DFT results

1. amorphous WO3 with 4.1 OH per nm² (a model of tungsten's native oxide), carrying the product of O-H* + Ru(EtCp)(NC4H4) → O-Ru(EtCp)* + pyrrole, reaction Ru(EtCp)* + H2 → RuH* + EtCpH, 1.46 nm² cell, gas at 10 Pa: transition-state theory on HSE06-D3(BJ)//r²SCAN+rVV10 (remark: not checked against measurements; a lower path may exist; a structure isn't fully relaxed; includes a rearrangement of the surface; one patch of a glass that a learned potential made; the product can fall back, so it assumes a further step that takes 1 s; the reference surface relaxed to a lower form; with estimated vibrations) log10 of the net rate per site in s⁻¹ at 150 °C, ignoring competing reactions -15.0, log10 of the net rate per site in s⁻¹ at 250 °C, ignoring competing reactions -14.3, log10 of the net rate per site in s⁻¹ at 350 °C, ignoring competing reactions -13.8, log10 of the net rate per site in s⁻¹ at 450 °C, ignoring competing reactions -13.5
2. amorphous Al₂O₃ with 7.2 × 10¹⁴ F atoms/cm², reaction [C6H7N]* + HfCl4 → [C6H7N]·HfCl4 at a full inhibitor layer of aniline (bound by aniline → aniline*; 0.9 per nm²), at a gas pressure of 10 Pa, in a 1.11 nm² simulation cell: transition-state theory on rev-vdW-DF2//r²SCAN+rVV10 (remark: not checked against measurements; no saddle was found; one patch of a glass that a learned potential made; the products lie above the transition state; the slab has a lower form; with estimated vibrations) log10 of the net rate per site in s⁻¹ at 150 °C, ignoring competing reactions -7.6, log10 of the net rate per site in s⁻¹ at 250 °C, ignoring competing reactions -5.1, log10 of the net rate per site in s⁻¹ at 350 °C, ignoring competing reactions -3.4
3. bare Ru(0001) surface, reaction HfCp(NMe2)3 → C11H22HfN3* + H* (by C-H scission; HfCp(NMe2)3 = (cyclopentadienyl)tris(dimethylamido)hafnium) at a full inhibitor layer of butyl(dimethylamino)dimethylsilane (bound by SiMe2(nBu)(NMe2) → SiC8H20N* + ½ H2; 1.9 per nm²), at a gas pressure of 10 Pa, in a 1.57 nm² simulation cell: transition-state theory on rev-vdW-DF2//r²SCAN+rVV10 (remark: not checked against measurements; a product has no bond to the surface, and might desorb; assumes that the H is carried off; the inhibitors move aside, over an unknown barrier; with estimated vibrations) log10 of the net rate per site in s⁻¹ at 150 °C, ignoring competing reactions -14.7, log10 of the net rate per site in s⁻¹ at 250 °C, ignoring competing reactions -13.3, log10 of the net rate per site in s⁻¹ at 350 °C, ignoring competing reactions -12.2
4. pristine TiN(100), reaction C8H11O2Si* + H2 → C8H12O2Si + H* at a full inhibitor layer of trimethoxy(phenyl)silane (bound by SiPh(OMe)3 → SiC8H11O2* + CH3O*; 1.1 per nm²), at a gas pressure of 10 Pa, in a 1.78 nm² simulation cell: transition-state theory on rev-vdW-DF2//r²SCAN+rVV10 (remark: r2SCAN+rVV10 missed its lab check on layers' densities and losses; its electronic state is in doubt; other bonds change too) log10 of the net rate per site in s⁻¹ at 150 °C, ignoring competing reactions -23.2, log10 of the net rate per site in s⁻¹ at 250 °C, ignoring competing reactions -18.4, log10 of the net rate per site in s⁻¹ at 350 °C, ignoring competing reactions -15.2, log10 of the net rate per site in s⁻¹ at 450 °C, ignoring competing reactions -12.9
5. Si₀.₅Ge₀.₅(100):OH,H with OH on Si and H on Ge in each dimer, alternating sides along the row, reaction Ge-H* + Ru(tmm)(CO)3 → Ge-Ru(CO)3(tmm·H)* (Ru(tmm)(CO)3 = tricarbonyl(trimethylenemethane)ruthenium) at a full inhibitor layer of (dimethylamino)trimethylsilane (bound by SiMe3(NMe2) + H* → SiC3H9* + C2H7N; 3.3 per nm²), less one molecule per cell,, at a gas pressure of 10 Pa, in a 1.22 nm² simulation cell: transition-state theory on HSE06-D3(BJ)//r²SCAN+rVV10 (remark: not checked against measurements; from a constrained structure, not a true saddle; one random arrangement of the alloy; the product can fall back, so it assumes a further step that takes 1 s; with estimated vibrations) log10 of the net rate per site in s⁻¹ at 150 °C, ignoring competing reactions -24.1, log10 of the net rate per site in s⁻¹ at 250 °C, ignoring competing reactions -22.2, log10 of the net rate per site in s⁻¹ at 350 °C, ignoring competing reactions -21.0
6. model ruthenium native oxide, disordered RuO₂ on Ru(0001), OH density 3.8 per nm², reaction C5H7O2* + H2 → Hacac + H* at a full inhibitor layer of acetylacetone (enol) (bound by Hacac + OH* → C5H7O2* + H2O; 2.5 per nm²), at a gas pressure of 10 Pa, in a 1.57 nm² simulation cell: transition-state theory on rev-vdW-DF2//r²SCAN+rVV10 (remark: r2SCAN+rVV10 missed its lab check on layers' densities and losses; its electronic state is in doubt; may be too slow, as its settled product isn't used; one patch of a glass that a learned potential made; the loss may only thin the layer) log10 of the net rate per site in s⁻¹ at 150 °C, ignoring competing reactions -11.1, log10 of the net rate per site in s⁻¹ at 250 °C, ignoring competing reactions -7.8, log10 of the net rate per site in s⁻¹ at 350 °C, ignoring competing reactions -5.7, log10 of the net rate per site in s⁻¹ at 450 °C, ignoring competing reactions -4.3
7. AlN(0001), with NH2 on three in four of the top Al atoms and NH3 on the rest, carrying the product of RuCpEt(CO)2 → Ru(C5H5)Et(CO)* + CO, reaction Ru(C5H5)Et(CO)* + H2 → Ru(C5H5)Et(CO)(H2) (which leaves the surface, with the co-reactant's H-H bond parted), at a gas pressure of 10 Pa, in a 1.00 nm² simulation cell: transition-state theory on r²SCAN+rVV10 (remark: not checked against measurements; the polar slab has an unscreened field; the precursor's own reaction is doubtful) log10 of the net rate per site in s⁻¹ at 150 °C, ignoring competing reactions -2.6, log10 of the net rate per site in s⁻¹ at 250 °C, ignoring competing reactions -1.1, log10 of the net rate per site in s⁻¹ at 350 °C, ignoring competing reactions -0.1, log10 of the net rate per site in s⁻¹ at 450 °C, ignoring competing reactions 0.6
8. bare W(110), reaction Zr(NMe2)4 → Zr(NMe2)3* + NMe2* (Zr(NMe2)4 = tetrakis(dimethylamido)zirconium) at a full inhibitor layer of butanethiol (bound by BuSH → C4H9S* + ½ H2; 6.1 per nm²), less one molecule per cell,, 1.48 nm² cell, gas at 10 Pa: transition-state theory on rev-vdW-DF2//r²SCAN+rVV10 (remark: not checked against measurements; a surface atom is drawn up, over an unknown barrier; from a constrained structure, not a true saddle; the final products' energy is unknown; the reference layer relaxed to a lower form; with estimated vibrations) log10 of the net rate per site in s⁻¹ at 150 °C, ignoring competing reactions -67.9, log10 of the net rate per site in s⁻¹ at 250 °C, ignoring competing reactions -56.2, log10 of the net rate per site in s⁻¹ at 350 °C, ignoring competing reactions -48.2
9. bare Cu(100) surface, reaction Ru(tmm)(CO)3 → Ru(tmm)(CO)2* + CO* (Ru(tmm)(CO)3 = tricarbonyl(trimethylenemethane)ruthenium) at a full inhibitor layer of aniline (bound by aniline → C6H6N* + ½ H2; 3.9 per nm²), at a gas pressure of 10 Pa, in a 1.01 nm² simulation cell: transition-state theory on r²SCAN+rVV10 (remark: not checked against measurements; a surface atom is drawn up, over an unknown barrier; from a constrained structure, not a true saddle; the product can fall back, so it assumes a further step that takes 1 s; with estimated vibrations) log10 of the net rate per site in s⁻¹ at 150 °C, ignoring competing reactions -35.9, log10 of the net rate per site in s⁻¹ at 250 °C, ignoring competing reactions -31.6, log10 of the net rate per site in s⁻¹ at 350 °C, ignoring competing reactions -28.5
10. α-cristobalite SiO₂(101) surface with 4.9 Si-H groups per nm², reaction Si-H* + Ru(PhEt)(Et-chd) → Si-Ru(PhEt)(Et-chd·H)* (Ru(PhEt)(Et-chd) = (1-ethyl-1,4-cyclohexadiene)(ethylbenzene)ruthenium), at a gas pressure of 10 Pa, in a 1.63 nm² simulation cell: transition-state theory on HSE06-D3(BJ)//r²SCAN+rVV10 (remark: r2SCAN+rVV10 missed its lab check on sticking probabilities; a lower path may exist; the product can fall back, so it assumes a further step that takes 1 s; with estimated vibrations) log10 of the net rate per site in s⁻¹ at 150 °C, ignoring competing reactions -12.0, log10 of the net rate per site in s⁻¹ at 250 °C, ignoring competing reactions -9.9, log10 of the net rate per site in s⁻¹ at 350 °C, ignoring competing reactions -9.1, log10 of the net rate per site in s⁻¹ at 450 °C, ignoring competing reactions -9.7
11. bare Mo(110) surface, reaction MoO2Cl2 → MoOCl2* + O* at a full inhibitor layer of butanethiol (bound by BuSH → C4H9S* + ½ H2; 5.9 per nm²), less one molecule per cell,, at a gas pressure of 10 Pa, in a 1.54 nm² simulation cell: transition-state theory on rev-vdW-DF2//r²SCAN+rVV10 (remark: not checked against measurements; from a constrained structure, not a true saddle; its electronic state is in doubt; the adsorbed precursor is ionized, so this holds only at about one per cell; the top may be a constrained point on the way into the layer; with estimated vibrations) log10 of the net rate per site in s⁻¹ at 250 °C, ignoring competing reactions 3.6, log10 of the net rate per site in s⁻¹ at 400 °C, ignoring competing reactions 2.8, log10 of the net rate per site in s⁻¹ at 550 °C, ignoring competing reactions 2.3
12. clean NiSi(010) (Pnma setting, b the shortest axis), reaction [C4H9S]* + MoO2Cl2 → Cl* + [C4H9S]MoO2Cl at a full inhibitor layer of butanethiol (bound by BuSH → C4H9S* + H*; 4.4 per nm²), less one molecule per cell,, at a gas pressure of 10 Pa, in a 1.13 nm² simulation cell: transition-state theory on rev-vdW-DF2//r²SCAN+rVV10 (remark: not checked against measurements; other bonds change too; the reference layer relaxed to a lower form; the slab has a lower form; with estimated vibrations) log10 of the net rate per site in s⁻¹ at 250 °C, ignoring competing reactions 2.3, log10 of the net rate per site in s⁻¹ at 400 °C, ignoring competing reactions 1.7, log10 of the net rate per site in s⁻¹ at 550 °C, ignoring competing reactions 1.3